{"formula": "Li2Ag3PuO6", "sg": "C2/m, #12", "xc": "DFT (r2SCAN)", "elastic constant (C11) [GPa]": 103, "elastic constant (C12) [GPa]": 41.0, "elastic constant (C13) [GPa]": 39.7, "elastic constant (C22) [GPa]": 105, "elastic constant (C23) [GPa]": 38.3, "elastic constant (C33) [GPa]": 323}
{"formula": "Mg2NbN3", "sg": "C2/c, #15", "xc": "DFT (r2SCAN)", "elastic constant (C46) [GPa]": -31.7}
{"formula": "CaWO4", "sg": "P2/c", "xc": "DFT (r2SCAN)", "elastic constant (C11) [GPa]": 188, "elastic constant (C12) [GPa]": 43.5, "elastic constant (C13) [GPa]": 97.3, "elastic constant (C22) [GPa]": 102, "elastic constant (C23) [GPa]": 65.0, "elastic constant (C33) [GPa]": 236}
{"formula": "MgSb2Se4", "sg": "C2/m", "xc": "r²SCAN+rVV10", "elastic constant (C44) [GPa]": 1.8, "elastic constant (C55) [GPa]": 6.6, "elastic constant (C66) [GPa]": 28.7, "elastic constant (C15) [GPa]": 2.0, "elastic constant (C25) [GPa]": 2.2, "elastic constant (C35) [GPa]": 10.0}